{"formula": "CSScY", "sg": "R3m, #160", "xc": "r2SCAN", "reflectivity at 450 nm [%]": 31, "reflectivity at 550 nm [%]": 36, "reflectivity at 633 nm [%]": 35, "reflectivity at 650 nm [%]": 35}
{"formula": "Mg2AuZn", "sg": "Fm-3m", "xc": "r2SCAN", "reflectivity at 450 nm [%]": 90, "reflectivity at 550 nm [%]": 90, "reflectivity at 633 nm [%]": 89, "reflectivity at 650 nm [%]": 89}
{"formula": "CoHPtV2", "sg": "P4/mmm, #123", "xc": "r2SCAN", "reflectivity at 450 nm [%]": 63, "reflectivity at 550 nm [%]": 63, "reflectivity at 633 nm [%]": 61, "reflectivity at 650 nm [%]": 61}
{"formula": "full-Heusler Co2MnSi", "xc": "r2SCAN", "reflectivity at 450 nm [%]": 52, "reflectivity at 550 nm [%]": 39, "reflectivity at 633 nm [%]": 37, "reflectivity at 650 nm [%]": 37}
{"formula": "Ag2HfPd9", "sg": "P4/mmm, #123", "xc": "r2SCAN", "reflectivity at 450 nm [%]": 59, "reflectivity at 550 nm [%]": 55, "reflectivity at 633 nm [%]": 60, "reflectivity at 650 nm [%]": 60}
{"formula": "Cm2Sb", "sg": "I4/mmm, #139", "xc": "r2SCAN+rVV10", "reflectivity at 450 nm [%]": 42, "reflectivity at 550 nm [%]": 40, "reflectivity at 633 nm [%]": 42, "reflectivity at 650 nm [%]": 43}
{"formula": "AlCa2Pt2Zn", "sg": "Ibam, #72", "xc": "r2SCAN", "reflectivity at 450 nm [%]": 53, "reflectivity at 550 nm [%]": 68, "reflectivity at 633 nm [%]": 70, "reflectivity at 650 nm [%]": 70}
{"formula": "La12Ni6Zn", "sg": "Im-3, #204", "xc": "r2SCAN", "reflectivity at 450 nm [%]": 53, "reflectivity at 550 nm [%]": 58, "reflectivity at 633 nm [%]": 62, "reflectivity at 650 nm [%]": 63}
{"formula": "Ca2Ge2Sn", "sg": "P4/mbm, #127", "xc": "r2SCAN", "reflectivity at 450 nm [%]": 52, "reflectivity at 550 nm [%]": 58, "reflectivity at 633 nm [%]": 51, "reflectivity at 650 nm [%]": 51}
{"formula": "Al2FeMgRh4", "sg": "P4/mmm, #123", "xc": "r2SCAN", "reflectivity at 450 nm [%]": 54, "reflectivity at 550 nm [%]": 54, "reflectivity at 633 nm [%]": 54, "reflectivity at 650 nm [%]": 53}
{"formula": "TaIrCu", "sg": "Imm2", "xc": "r2SCAN", "reflectivity at 450 nm [%]": 52, "reflectivity at 550 nm [%]": 48, "reflectivity at 633 nm [%]": 51, "reflectivity at 650 nm [%]": 52}
{"formula": "GaLa2Ni3Si4", "sg": "P-4m2, #115", "xc": "r2SCAN", "reflectivity at 450 nm [%]": 47, "reflectivity at 550 nm [%]": 46, "reflectivity at 633 nm [%]": 48, "reflectivity at 650 nm [%]": 49}
{"formula": "Mg3Y3Zn8", "sg": "Immm, #71", "xc": "r2SCAN", "reflectivity at 450 nm [%]": 51, "reflectivity at 550 nm [%]": 59, "reflectivity at 633 nm [%]": 65, "reflectivity at 650 nm [%]": 67}
{"formula": "PtAgAu2", "sg": "P4/mmm", "xc": "r2SCAN", "reflectivity at 450 nm [%]": 51, "reflectivity at 550 nm [%]": 55, "reflectivity at 633 nm [%]": 61, "reflectivity at 650 nm [%]": 62}
{"formula": "LaPd6Sb4", "sg": "P-6m2, #187", "xc": "r2SCAN", "reflectivity at 450 nm [%]": 42, "reflectivity at 550 nm [%]": 45, "reflectivity at 633 nm [%]": 52, "reflectivity at 650 nm [%]": 52}
{"formula": "Fe5V", "sg": "P4/mmm, #123", "xc": "r2SCAN", "reflectivity at 450 nm [%]": 53, "reflectivity at 550 nm [%]": 52, "reflectivity at 633 nm [%]": 56, "reflectivity at 650 nm [%]": 57}